Computed values

Crystal & Symmetry & Case & Method & Formation energy [eV] \\
\hline
A15 Mo3Ga & No. 223 & neutral vacancy on the Ga sublattice, 32-atom simulation cell, Ga-rich chemical potentials & PET-OMat-S (machine-learned potential) & 3.2 \\
wurtzite magnesium oxide & No. 186 & neutral vacancy on the O sublattice, 36-atom simulation cell, Mg-rich chemical potentials & MACE-MPA-0 (machine-learned potential) & 1.1 \\